baddeleyite (zirconium dioxide), (Ta_Zr–Sr_Zr) defect complex, charge -2, spin 1/2, about C1 symmetry, nucleus: Sr with 7 O at 2.29 to 2.48 Å, part of the defect, 3.36 Å from the atom with the most spin; HSE06 (remark: the isotropic part lacks core polarization); principal HFCC A(⁸⁷Sr), smallest in magnitude 0.02 MHz; ⁸⁷Sr principal hyperfine coupling constant of intermediate magnitude 0.04 MHz; strontium-87 hyperfine tensor eigenvalue with the largest absolute value -0.32 MHz